First-principles data

Compound; Space group; Theory; min. optical phonon freq. at Γ (imag. as negative) [cm⁻¹]
gallium copper silver oxide Ga2CuAgO4; P-6m2; MACE-MPA-0 (machine-learned potential); 47.18
Cd4SSeTe2; P-4m2; SevenNet-l3i5 (machine-learned potential); 31.38